Computed values

[r2SCAN meta-GGA] amorphous InGaZnO4, In atom (bonded to 6 O; 3.76 Å from the defect) at an O vacancy holding one H (charge -1; as H on metal; the missing O was bonded to 1 In, 1 Ga and 2 Zn; nearest metals Ga at 2.0 Å, In at 2.1 Å, Zn at 2.3 Å, Zn at 2.4 Å and In at 3.6 Å) (remark: not checked against measurements; a learned potential made the glass; it may ionize in a larger cell; metals trap two of the electrons, and in HSE06 such forms are almost never as stable as charge +1; without the cell's charged background, about 0.2 eV higher per unit of positive charge; with the core hole its sign may differ): initial-state In 1s binding-energy shift (relative to its element's mean in the defect-free film) = -0.54 eV, initial-state In 1s binding-energy shift (relative to the same atom without the defect) = -0.28 eV
[HSE06-D3(BJ)//r2SCAN+rVV10 with a ωB97M-V cluster correction] (101) surface of α-cristobalite SiO₂ with a single-silanol density of 4.9 nm⁻², etch step (*O)2TiF2 + H2O(g) → (*O)TiF2(OH) + *OH (H2O breaking the Ti-O back bond; once the site has reacted with 1 HF; Ti in place of the reacting Si atom; the site also has a dative bond to *OH), supercell cross-section 1.63 nm² (remark: not checked against measurements): adsorption energy before reaction (negative if bound) = -0.68 eV, reaction energy (from the separated reactants to the product) = 0.09 eV